Simulation summary

formula; space group; system; method; remark; result; measured
MgZnS2; R3m; -3% biaxial strain in the (0001) plane; DSH; -; calculated energy band gap 4.46 eV; -
monoclinic Mg2SnRb2Te4; C2/m, no. 12; -; PBEsol; -; electron band mass 0.43 m₀; -
VCr3; Immm; -; HSE12s; -; mean atomic volume 11.4 A^3/atom; -
rhombohedral Al2GaScN4; R3m, no. 160; -; SOGGA; -; "lowest optical phonon frequency at Γ (imaginary shown as negative) 76.12 1/cm; direction-averaged optical dielectric constant 5.748; n∞ (orientational average) 2.397; optical birefringence (extraordinary minus ordinary) -0.033"; -
tetragonal strontium titanate; -; [110]–[001] shear strain: +3.6%; HSE06; doubtful: two programs disagree under PBEsol; lowest optical phonon frequency at Γ (imaginary shown as negative) -129.3 1/cm; -
orthorhombic Ir6Lu2YCa3; Cmmm, no. 65; -; r2SCAN; -; density of states within about 0.4 eV of the Fermi energy 0.378 states/eV per atom; -
monoclinic yttrium pentaphosphide; P2_1/m, no. 11; under uniaxial strain of -1.6% in the [010] direction; PBEsol; -; mean atomic volume 19.4 A^3/atom; -
monoclinic AgSbS; C2/m, no. 12; -; HSE06; doubtful: the gap is so narrow that the bands may be inverted; direction-averaged hole mass mh (harmonic mean) 0.537 m₀; -
tetragonal InNiMg; I4mm, no. 107; -; r2SCAN; -; heat of formation -0.13 eV/atom; -
Y2La4Pd3Pt3; I4/mmm; -; PBEsol; -; mean atomic volume 22.5 A^3/atom; -
trigonal Ag2NaTlSe2; P-3m1, no. 164; -; PBEsol+D3(BJ); doubtful: it relaxed to a cell whose proportions differ from the given one's by over 8%; heat of formation -0.35 eV/atom; -
rhombohedral AlRuBiLaO6; R3, no. 146; -; r2SCAN; without LO-TO splitting; highest phonon wavenumber at q = 0 (without LO–TO splitting) 720 1/cm; -
tetragonal Mn2GeTe4; I-42m, no. 121; -; PBEsol; -; lowest optical phonon frequency at Γ (imaginary shown as negative) 33.78 1/cm; -
SrCaAg2; P4/mmm; -; HSE06; -; calculated energy band gap 0.00 eV; -
monoclinic InZnAgS3; Cm, no. 8; -; HISS+SOC; -; calculated lowest direct bandgap 2.130 eV; -
CdSnO3; R3c; -; PET-OMAD-S (machine-learned potential); -; "elastic constant C44 72.10 GPa; isotropic Poisson ratio (VRH) 0.301; polycrystalline longitudinal sound velocity 5.884 km/s; transverse wave speed cT in a polycrystalline solid 3.141 km/s; elastic Debye temperature θD 451.0 K"; CdSnO3 (perovskite structure, Pnma): longitudinal speed of sound = 6.33 km/s (polycrystal), transverse speed of sound = 3.38 km/s (polycrystal)